Crystal & Symmetry & System & Method & Remark & Result \\
\hline
WPt & Pmma & constrained to the WAg lattice & DFT (PBE) & - & density of states N(E) averaged over approximately E$_{F}$ ± 0.2 eV 0.651 states/eV per atom; average band velocity magnitude at E$_{F}$ 4.124 10⁵ m/s \\
AlIn$_{2}$GaN$_{2}$As$_{2}$ & P2 & uniaxial strain ε = -1.6% along [010] & DFT (PBE) & doubtful & density of states N(E) averaged over approximately E$_{F}$ ± 0.2 eV 0.130 states/eV per atom \\
WTaIrPt & Pmm2 & at 12 GPa & DFT (r2SCAN) & - & density of states N(E) averaged over approximately E$_{F}$ ± 0.2 eV 0.611 states/eV per atom; average band velocity magnitude at E$_{F}$ 4.551 10⁵ m/s \\
Mo$_{6}$AlIn & Pm$\bar{3}$ & - & DFT (PBE) & - & density of states N(E) averaged over approximately E$_{F}$ ± 0.2 eV 0.505 states/eV per atom \\
GeBiInTe$_{4}$ & I$\bar{4}$m2 & at 6 GPa & DFT (PBE) & doubtful & density of states N(E) averaged over approximately E$_{F}$ ± 0.2 eV 0.262 states/eV per atom \\
Pd$_{2}$BiSb & P$\bar{6}$m2 & - & DFT (PBE) & - & density of states N(E) averaged over approximately E$_{F}$ ± 0.2 eV 0.493 states/eV per atom; average band velocity magnitude at E$_{F}$ 7.800 10⁵ m/s \\
Hf$_{3}$Nb$_{2}$CN$_{4}$ & R$\bar{3}$m & [1$\bar{1}$00]–[0001] shear strain: +5.4% & DFT (PBEsol) & - & density of states N(E) averaged over approximately E$_{F}$ ± 0.2 eV 0.340 states/eV per atom; energy difference ΔE with respect to the unstrained lattice 22.51 meV per atom; shear stress σ$_{s}$ 12.06 GPa \\
ScTaInC & P$\bar{6}$m2 & - & DFT (PBEsol) & - & density of states N(E) averaged over approximately E$_{F}$ ± 0.2 eV 0.343 states/eV per atom \\
MoRu & P$\bar{3}$m1 & - & optB88-vdW & - & density of states N(E) averaged over approximately E$_{F}$ ± 0.2 eV 1.048 states/eV per atom \\
TiSSe & P3m1 & - & DFT-LDA & - & density of states N(E) averaged over approximately E$_{F}$ ± 0.2 eV 0.270 states/eV per atom; average band velocity magnitude at E$_{F}$ 3.711 10⁵ m/s \\
NbTa$_{3}$P$_{4}$ & Pm & - & DFT-LDA & - & density of states N(E) averaged over approximately E$_{F}$ ± 0.2 eV 0.399 states/eV per atom \\
CoPt$_{2}$Al & R3m & - & DFT (PBEsol) & - & density of states N(E) averaged over approximately E$_{F}$ ± 0.2 eV 0.986 states/eV per atom; average band velocity magnitude at E$_{F}$ 3.039 10⁵ m/s; spin polarization ratio near the Fermi energy -36.92 %; largest local spin magnetic moment μ$_{spin}$ 1.128 μ_B; direction-averaged Drude plasma frequency 5.285 eV; Drude ħω_p (ab-plane component) 5.931 eV \\
PtCuAl$_{4}$ & Cmmm & at 6 GPa & DFT (PBEsol) & - & density of states N(E) averaged over approximately E$_{F}$ ± 0.2 eV 0.324 states/eV per atom \\
dhcp aluminium & - & - & TPSS & - & density of states N(E) averaged over approximately E$_{F}$ ± 0.2 eV 0.399 states/eV per atom \\
Sr2SnMnO6 & P4/mmm & - & DFT (PBEsol) & not the ground state; doubtful & density of states N(E) averaged over approximately E$_{F}$ ± 0.2 eV 0.184 states/eV per atom; spin polarization ratio near the Fermi energy 83.87 % \\
Mg$_{2}$PtPb & P6$_{3}$/mmc & - & DFT (PBE) & - & density of states N(E) averaged over approximately E$_{F}$ ± 0.2 eV 0.198 states/eV per atom \\
Fe$_{3}$CoMn$_{2}$ & P3m1 & - & MS2 & - & density of states N(E) averaged over approximately E$_{F}$ ± 0.2 eV 1.187 states/eV per atom \\
cubic perovskite YRh$_{3}$B & - & (110) in-plane biaxial strain of +3% & DFT (PBE) & - & density of states N(E) averaged over approximately E$_{F}$ ± 0.2 eV 0.760 states/eV per atom; energy difference ΔE with respect to the unstrained lattice 24.41 meV per atom; avg. in-plane stress (+ = tension) 8.381 GPa \\
TiCrN$_{2}$ & P3m1 & - & r2SCAN+rVV10 & - & density of states N(E) averaged over approximately E$_{F}$ ± 0.2 eV 0.563 states/eV per atom; average band velocity magnitude at E$_{F}$ 3.553 10⁵ m/s; spin polarization ratio near the Fermi energy 6.28 %; largest local spin magnetic moment μ$_{spin}$ 2.671 μ_B \\
NbPI & P$\bar{6}$m2 & - & PBE+D3(BJ) & - & density of states N(E) averaged over approximately E$_{F}$ ± 0.2 eV 0.955 states/eV per atom \\
rock-salt TiN & Fm-3m & - & SCAN & - & density of states N(E) averaged over approximately E$_{F}$ ± 0.2 eV 0.406 states/eV per atom; average band velocity magnitude at E$_{F}$ 7.348 10⁵ m/s \\
CaLaTi$_{2}$O$_{6}$ & Fm$\bar{3}$m & at 4.5 GPa & DFT (PBE) & - & density of states N(E) averaged over approximately E$_{F}$ ± 0.2 eV 0.256 states/eV per atom \\
Ni$_{3}$CuBi$_{2}$ & P$\bar{6}$m2 & constrained to the Ni$_{3}$CuIn$_{2}$ lattice & AM05 & - & density of states N(E) averaged over approximately E$_{F}$ ± 0.2 eV 0.528 states/eV per atom \\
Si$_{2}$CGe & Pm & at 3 GPa & PW91 & - & density of states N(E) averaged over approximately E$_{F}$ ± 0.2 eV 0.064 states/eV per atom \\